Calculated properties

When orthorhombic Ge<sub>8</sub>SiC in Imm2, no. 44 (-1.2% isotropic strain within the (001) plane) is calculated with hybrid DFT (HSE06), the E<sub>strain</sub> is 3.127 meV/atom and the average in-plane stress (σ<sub>xx</sub> + σ<sub>yy</sub>)/2 (tensile > 0) is -2.100 GPa.